First-principles data

crystal  system  functional  remark  result
perovskite cell of 4 SrTiO$_3$ units with 1 of its titanium atoms replaced by zirconium  stress-free, space group P1, pseudocubic axes a ≤ b ≤ c, single domain at 0 K and fixed strain  DFT (LDA)  the same calculation in r2SCAN+rVV10 missed its lab check; the cell is polar, so this may be a frozen ferroelectric's response; omits the quantum motion that keeps real SrTiO3 non-polar  lowest principal value of the static dielectric constant κ 54.4; principal static dielectric constant ε$_2$ (ε$_1$ ≤ ε$_2$ ≤ ε$_3$) 190; largest principal static dielectric constant 339
the gas-phase protolysis RuCp2 + HCOOH → Ru(HCOO)Cp + CpH  -  ωB97M-V//ωB97X-D3(BJ)  -  κ$_{Eckart}$ (highest TS, 100 °C) 1; κ$_{Eckart}$ (highest TS, 200 °C) 1; κ$_{Eckart}$ (highest TS, 300 °C) 1; κ$_{Eckart}$ (highest TS, 400 °C) 1
amorphous oxide with a metal composition of In:Ga:Zn = 1:3:2  Zn atom (bonded to 6 O at 2.02 to 2.33 Å), defect-free, melt-quenched sample 2  r2SCAN with semicore states  such values missed their lab check; a learned potential made the glass  C_Q (e²qQ/h) of ⁶⁷Zn 11.5 MHz
AsCl⁺ formation from gas-phase AsCl$_2$ (e⁻ + AsCl$_2$ → AsCl⁺ + Cl + 2e⁻)  -  ωB97M-V//ωB97X-D3(BJ)  not checked against measurements  thermochemical reaction threshold ΔE(0 K) 12.05 eV
amorphous Al$_2$O$_3$ with 7.2×10¹⁴ OH/cm²  reaction SiH2Cl2 → SiH2Cl* + Cl*, 1.11 nm² supercell  optB88-vdW//r2SCAN+rVV10  not checked against measurements; a product has no bond to the surface, and might desorb; one patch of a glass that a learned potential made; other bonds change too; the slab has a lower form  reaction energy from the separated reactants to the adsorbed products -0.88 eV
indium zinc oxide (amorphous, 2 In per 1 Zn)  O atom (neighbours Zn at 2.10 Å (which has 4 O), In at 2.10 Å (5 O), In at 2.15 Å (5 O); 3.13 Å from the defect) at an O vacancy (charge +1; the missing O was bonded to 4 In; nearest metals In at 1.7 Å, In at 2.4 Å, In at 2.5 Å, In at 2.8 Å and Zn at 3.6 Å)  DFT (r2SCAN)  not checked against measurements; a learned potential made the glass; it may ionize in a larger cell; this form is never the stable one in HSE06  isotropic ¹⁷O hyperfine constant a$_{iso}$ -55.6 MHz; principal ¹⁷O hyperfine coupling constant of smallest magnitude -42.9 MHz; intermediate-magnitude principal value of the ¹⁷O hyperfine tensor -44.0 MHz; ¹⁷O hyperfine coupling A$_{zz}$ (largest-magnitude principal value) -79.7 MHz
H⁺ fragment ion production via e⁻ + AlH$_3$(AsH$_3$) → AlH$_2$(AsH$_3$) + H⁺ + 2e⁻ in the gas phase  -  r2SCAN-D4//ωB97X-D3(BJ)  not checked against measurements  thermochemical reaction threshold ΔE(0 K) 16.99 eV
second intermediate in the aqueous cleavage of the Si-O bond of Si(OH)2-O in the ring Si(OH)2O(SiH2O)2 (a cluster model of strained SiO2) by H3PO4  3 further explicit waters, etchant at 1 mol/L, associative path; at this point: adduct  ωB97M-V/SMD//B3LYP-D4  -  WBI of the Si–O bond to the leaving group 0.58; net atomic charge of the silicon centre from intrinsic atomic orbitals 1.88 e; IAO atomic charge on the departing O atom -1.02 e